Crystal, Symmetry, Case, Functional, Remark, Result
zinc oxide ZnO, -, "oxygen divacancy (V_O–V_O), charge +1, spin 1/2, about C1 symmetry, nucleus: O with 4 Zn at 1.95 to 1.99 Å, 1.95 Å from the atom with the most spin", r2SCAN on HSE06 geometries, this charge is never the stable one, e²qQ/h for ¹⁷O -0.80 MHz; Voronoi spin population of the atom 0.025 electrons
monoclinic HfO₂, "P2₁/c, #14", "Cr replacing Hf (Cr_Hf), charge -2, spin 2, about C1 symmetry, nucleus: O with 3 Hf at 2.05 to 2.13 Å, 3.31 Å from the atom with the most spin", DD-PBE0 on HSE06 geometries, "the sign means little, as η is near 1", e²qQ/h for ¹⁷O -0.72 MHz